DFT results

[r2SCAN] amorphous oxide with a metal composition of In:Ga:Zn = 1:1:2, Zn atom (bonded to 4 O; 3.16 Å from the defect) at an O vacancy holding one H (charge +1; as H on metal; the missing O was bonded to 1 Ga and 3 Zn; nearest metals Zn at 1.8 Å, Zn at 1.8 Å, Zn at 2.2 Å, Ga at 2.7 Å and Zn at 3.3 Å) (remark: not checked against measurements; a learned potential made the glass; without the cell's charged background, about 0.2 eV higher per unit of positive charge; with the core hole its sign may differ): initial-state Zn 1s core-level binding energy shift relative to the Zn average in the defect-free film = -0.07 eV, change in the atom's initial-state Zn 1s binding energy on introducing the defect = 0.05 eV
[r2SCAN] amorphous indium zinc oxide with an atomic In:Zn ratio of 1:3, Zn atom (bonded to 4 O; 3.89 Å from the defect) at interstitial H (charge -1; as H on metal; nearest metals Zn at 1.6 Å, Zn at 1.7 Å, In at 3.0 Å, Zn at 3.0 Å and In at 3.1 Å) (remark: not checked against measurements; a learned potential made the glass; the structure isn't a minimum in HSE06; usually not the lowest form at this charge; without the cell's charged background, about 0.2 eV higher per unit of positive charge; with the core hole its sign may differ): initial-state Zn 1s core-level binding energy shift relative to the Zn average in the defect-free film = -0.23 eV, change in the atom's initial-state Zn 1s binding energy on introducing the defect = -0.13 eV
[r2SCAN] amorphous oxide with a metal composition of In:Ga:Zn = 1:1:4, Zn atom (neighbours O at 2.00, 2.02 and 2.03 Å; H at 1.64 Å; nearest metal Zn at 2.86 Å; 1.64 Å from the defect) at interstitial H (charge -1; as H on metal; nearest metals Zn at 1.6 Å, Zn at 1.8 Å, Zn at 2.7 Å, Zn at 3.0 Å and Ga at 3.1 Å) (remark: not checked against measurements; a learned potential made the glass; usually not the lowest form at this charge; without the cell's charged background, about 0.2 eV higher per unit of positive charge; with the core hole its sign may differ): initial-state Zn 1s core-level binding energy shift relative to the Zn average in the defect-free film = 0.22 eV, change in the atom's initial-state Zn 1s binding energy on introducing the defect = 0.31 eV
[r2SCAN] amorphous gallium zinc oxide with an atomic Ga:Zn ratio of 1:2, Zn atom (with a share of the trapped electrons; neighbours O at 1.93, 2.04 and 2.05 Å; nearest metal Zn at 2.48 Å; 4.13 Å from the defect) at interstitial H (charge -1; as a hydroxyl; nearest metals Zn at 2.3 Å, Zn at 2.4 Å, Zn at 2.6 Å, Zn at 2.7 Å and Ga at 3.0 Å) (remark: not checked against measurements; a learned potential made the glass; metals trap two of the electrons, and in HSE06 such forms are almost never as stable as charge +1; includes a lasting rearrangement of the glass; without the cell's charged background, about 0.2 eV higher per unit of positive charge; with the core hole its sign may differ): initial-state Zn 1s core-level binding energy shift relative to the Zn average in the defect-free film = 0.25 eV, change in the atom's initial-state Zn 1s binding energy on introducing the defect = 0.80 eV
[r2SCAN] amorphous oxide with a metal composition of In:Ga:Zn = 2:1:3, Zn atom (bonded to 4 O; 3.78 Å from the defect) at an O vacancy holding one H (charge -1; as H on metal; the missing O was bonded to 2 In, 1 Ga and 1 Zn; nearest metals In at 2.0 Å, In at 2.2 Å, Zn at 2.5 Å, Ga at 3.0 Å and Zn at 3.1 Å) (remark: not checked against measurements; a learned potential made the glass; metals trap two of the electrons, and in HSE06 such forms are almost never as stable as charge +1; without the cell's charged background, about 0.2 eV higher per unit of positive charge; with the core hole its sign may differ): initial-state Zn 1s core-level binding energy shift relative to the Zn average in the defect-free film = -0.65 eV, change in the atom's initial-state Zn 1s binding energy on introducing the defect = -0.34 eV
[r2SCAN] amorphous indium zinc oxide with an atomic In:Zn ratio of 1:5, Zn atom (bonded to 4 O; 3.71 Å from the defect) at interstitial H (charge -1; as H on metal; nearest metals Zn at 1.7 Å, Zn at 1.7 Å, Zn at 1.7 Å, Zn at 3.3 Å and Zn at 3.4 Å) (remark: not checked against measurements; a learned potential made the glass; usually not the lowest form at this charge; without the cell's charged background, about 0.2 eV higher per unit of positive charge; with the core hole its sign may differ): initial-state Zn 1s core-level binding energy shift relative to the Zn average in the defect-free film = -0.19 eV, change in the atom's initial-state Zn 1s binding energy on introducing the defect = -0.24 eV
[r2SCAN] amorphous gallium zinc oxide with an atomic Ga:Zn ratio of 2:1, Zn atom (neighbours O at 1.93, 1.94, 1.99 and 2.05 Å; nearest metal Zn at 2.68 Å; 2.5 Å from the defect) at interstitial H (charge +1; as a hydroxyl; nearest metals Ga at 2.4 Å, Zn at 2.5 Å, Ga at 2.6 Å, Ga at 3.0 Å and Ga at 3.1 Å) (remark: not checked against measurements; a learned potential made the glass; without the cell's charged background, about 0.2 eV higher per unit of positive charge; with the core hole its sign may differ): initial-state Zn 1s core-level binding energy shift relative to the Zn average in the defect-free film = 0.08 eV, change in the atom's initial-state Zn 1s binding energy on introducing the defect = 0.46 eV
[r2SCAN] amorphous In-Ga-Zn oxide (In:Ga:Zn = 2:1:2), Zn atom (bonded to 5 O; 3.93 Å from the defect) at interstitial H (charge -1; as H on metal; nearest metals Zn at 1.6 Å, In at 2.1 Å, In at 2.6 Å, In at 3.0 Å and In at 3.4 Å) (remark: not checked against measurements; a learned potential made the glass; usually not the lowest form at this charge; without the cell's charged background, about 0.2 eV higher per unit of positive charge; with the core hole its sign may differ): initial-state Zn 1s core-level binding energy shift relative to the Zn average in the defect-free film = -0.11 eV, change in the atom's initial-state Zn 1s binding energy on introducing the defect = -0.02 eV
[r2SCAN] amorphous indium zinc oxide with an atomic In:Zn ratio of 1:2, Zn atom (bonded to 4 O; 3.22 Å from the defect) at an O vacancy with one H 3.9 Å away (charge -1; as H on metal; the missing O was bonded to 1 In and 3 Zn; the metals nearest to the vacant site are In at 1.7 Å, Zn at 1.8 Å, In at 2.4 Å, In at 2.5 Å and Zn at 3.2 Å) (remark: not checked against measurements; a learned potential made the glass; it may ionize in a larger cell; metals trap two of the electrons, and in HSE06 such forms are almost never as stable as charge +1; includes a lasting rearrangement of the glass; without the cell's charged background, about 0.2 eV higher per unit of positive charge; with the core hole its sign may differ): initial-state Zn 1s core-level binding energy shift relative to the Zn average in the defect-free film = -0.34 eV, change in the atom's initial-state Zn 1s binding energy on introducing the defect = -0.10 eV
[r2SCAN] amorphous Ga-Zn oxide (Ga:Zn = 1:5), Zn atom (bonded to 4 O; 2.90 Å from the defect) at interstitial H (charge +1; as a hydroxyl; nearest metals Zn at 2.5 Å, Zn at 2.5 Å, Ga at 2.7 Å, Zn at 2.9 Å and Zn at 3.3 Å) (remark: not checked against measurements; a learned potential made the glass; without the cell's charged background, about 0.2 eV higher per unit of positive charge; with the core hole its sign may differ): initial-state Zn 1s core-level binding energy shift relative to the Zn average in the defect-free film = 0.46 eV, change in the atom's initial-state Zn 1s binding energy on introducing the defect = 0.12 eV
[r2SCAN] amorphous In-Ga-Zn oxide (In:Ga:Zn = 1:4:1), Zn atom (neighbours O at 1.85, 1.97, 1.99 and 2.07 Å; nearest metal Ga at 2.79 Å), defect-free, quenched sample 7 (remark: not checked against measurements; a learned potential made the glass): initial-state Zn 1s core-level binding energy shift relative to the Zn average in the defect-free film = 0.22 eV
[r2SCAN] amorphous gallium zinc oxide with an atomic Ga:Zn ratio of 1:1, Zn atom (bonded to 4 O; 3.92 Å from the defect) at an O vacancy (charge +2; the missing O was bonded to 1 Ga and 3 Zn; nearest metals Ga at 2.1 Å, Zn at 2.2 Å, Zn at 2.3 Å, Zn at 2.4 Å and Zn at 3.7 Å) (remark: not checked against measurements; a learned potential made the glass; without the cell's charged background, about 0.2 eV higher per unit of positive charge; with the core hole its sign may differ): initial-state Zn 1s core-level binding energy shift relative to the Zn average in the defect-free film = -0.06 eV, change in the atom's initial-state Zn 1s binding energy on introducing the defect = 0.16 eV
[r2SCAN] amorphous oxide with a metal composition of In:Ga:Zn = 1:2:1, Zn atom (bonded to 3 O and 1 H; to 4 O without the defect; 1.77 Å from the defect) at an O vacancy holding two H (charge +2; as one H on metal and a hydroxyl; the missing O was bonded to 1 In, 1 Ga and 1 Zn; nearest metals Zn at 1.9 Å, Ga at 2.1 Å, In at 2.9 Å, Ga at 3.3 Å and Ga at 3.3 Å) (remark: not checked against measurements; a learned potential made the glass; without the cell's charged background, about 0.2 eV higher per unit of positive charge; with the core hole its sign may differ): initial-state Zn 1s core-level binding energy shift relative to the Zn average in the defect-free film = 0.53 eV, change in the atom's initial-state Zn 1s binding energy on introducing the defect = 0.98 eV
[r2SCAN] amorphous oxide with a metal composition of In:Ga:Zn = 1:3:2, Zn atom (bonded to 3 O and 1 H; to 4 O without the defect; 1.66 Å from the defect) at an O vacancy holding two H (charge 0; as two H on metals; the missing O was bonded to 2 Ga and 2 Zn; nearest metals Zn at 1.9 Å, Ga at 2.0 Å, Ga at 2.1 Å, Zn at 2.4 Å and Zn at 3.4 Å) (remark: not checked against measurements; a learned potential made the glass; with the core hole its sign may differ): initial-state Zn 1s core-level binding energy shift relative to the Zn average in the defect-free film = 0.32 eV, change in the atom's initial-state Zn 1s binding energy on introducing the defect = 0.32 eV
[r2SCAN] amorphous In-Ga-Zn oxide (In:Ga:Zn = 1:3:6), Zn atom (bonded to 4 O; 3.81 Å from the defect) at an O vacancy (charge +2; the missing O was bonded to 1 Ga and 3 Zn; nearest metals Zn at 2.3 Å, Zn at 2.5 Å, Zn at 2.6 Å, Ga at 2.8 Å and Zn at 3.2 Å) (remark: not checked against measurements; a learned potential made the glass; includes a lasting rearrangement of the glass; without the cell's charged background, about 0.2 eV higher per unit of positive charge; with the core hole its sign may differ): initial-state Zn 1s core-level binding energy shift relative to the Zn average in the defect-free film = -0.04 eV, change in the atom's initial-state Zn 1s binding energy on introducing the defect = 0.20 eV
[r2SCAN] amorphous oxide with a metal composition of In:Ga:Zn = 5:1:6, Zn atom (bonded to 3 O and 1 H; to 3 O without the defect; 2.17 Å from the defect) at interstitial H (charge -1; as H on metal; nearest metals Zn at 1.7 Å, In at 1.9 Å, Zn at 2.2 Å, Zn at 3.3 Å and Zn at 3.3 Å) (remark: not checked against measurements; a learned potential made the glass; usually not the lowest form at this charge; without the cell's charged background, about 0.2 eV higher per unit of positive charge; with the core hole its sign may differ): initial-state Zn 1s core-level binding energy shift relative to the Zn average in the defect-free film = 0.34 eV, change in the atom's initial-state Zn 1s binding energy on introducing the defect = -0.49 eV
[r2SCAN] amorphous oxide with a metal composition of In:Ga:Zn = 3:1:1, Zn atom (bonded to 3 O and 1 H; to 4 O without the defect; 1.81 Å from the defect) at an O vacancy holding one H (charge -1; as H on metal; the missing O was bonded to 2 In and 2 Zn; nearest metals Zn at 1.8 Å, Zn at 1.9 Å, In at 2.1 Å, In at 2.6 Å and Zn at 3.7 Å) (remark: not checked against measurements; a learned potential made the glass; it may ionize in a larger cell; metals trap two of the electrons, and in HSE06 such forms are almost never as stable as charge +1; without the cell's charged background, about 0.2 eV higher per unit of positive charge; with the core hole its sign may differ): initial-state Zn 1s core-level binding energy shift relative to the Zn average in the defect-free film = 0.83 eV, change in the atom's initial-state Zn 1s binding energy on introducing the defect = 0.97 eV
[r2SCAN] amorphous-phase InGaZnO4, Zn atom (bonded to 4 O; to 5 O without the defect; 3.60 Å from the defect) at an O vacancy with one H 2.3 Å away (charge -1; as H on metal; the missing O was bonded to 3 In and 1 Ga; the metals nearest to the vacant site are In at 1.9 Å, In at 1.9 Å, Ga at 2.1 Å, In at 2.6 Å and Ga at 3.6 Å) (remark: not checked against measurements; a learned potential made the glass; it may ionize in a larger cell; metals trap two of the electrons, and in HSE06 such forms are almost never as stable as charge +1; without the cell's charged background, about 0.2 eV higher per unit of positive charge; with the core hole its sign may differ): initial-state Zn 1s core-level binding energy shift relative to the Zn average in the defect-free film = 0.16 eV, change in the atom's initial-state Zn 1s binding energy on introducing the defect = 0.32 eV